Calculated properties

formula; system; functional; Ge–N(leaving group) Wiberg bond index; IAO charge on the central Ge atom [e]; q_IAO(leaving N) [e]; Wiberg bond index (WBI) for the new Ge-O bond
first intermediate in the aqueous cleavage of the Ge-N bond of GeF3-NH2 (a cluster model of the oxidised surface of a nitride of Ge) by H2O2 (keeping its O-O bond); "3 further explicit waters, etchant at 1 mol/L, associative path; at this point: adduct"; ωB97M-V/SMD//B3LYP-D4; 0.87; 1.84; -0.95; 0.37
fourth intermediate in the aqueous cleavage of the Ge-N bond of GeF3-NHGe(OH)3 (a cluster model of the oxidised surface of a nitride of Ge) by HF; "3 further explicit waters, etchant at 1 mol/L, associative path; at this point: adduct"; ωB97M-V/SMD//B3LYP-D4; 0.45; 1.82; -0.88; 0.58